Computed values

[r²SCAN] full-Heusler TiFe2Si: high-frequency dielectric constant = 25.5, ionic dielectric constant ε_ion = 23.7, refractive index (RI) = 5.05, birefringence δ = 0.000, electronic zero-frequency reflectivity R(0) = 0.448, electronic contribution to the polarizability = 9.56 Å³ per formula unit
[r2SCAN and r2SCAN+rVV10] Sr3In2P4 in Pnnm: high-frequency dielectric constant = 8.45, ionic dielectric constant ε_ion = 7.20, refractive index (RI) = 2.91, birefringence δ = 0.180, electronic zero-frequency reflectivity R(0) = 0.238, electronic contribution to the polarizability = 40.8 Å³ per formula unit
[HSE] strontium tetrafluoroberyllate (SrBeF4) in P21/c, #14: high-frequency dielectric constant = 2.05, refractive index (RI) = 1.43, birefringence δ = 0.009, electronic zero-frequency reflectivity R(0) = 0.032, electronic contribution to the polarizability = 4.59 Å³ per formula unit
[HSE] V4SrO9 in P4/n, #85: high-frequency dielectric constant = 3.52, refractive index (RI) = 1.88, birefringence δ = 0.006, electronic zero-frequency reflectivity R(0) = 0.093, electronic contribution to the polarizability = 20.2 Å³ per formula unit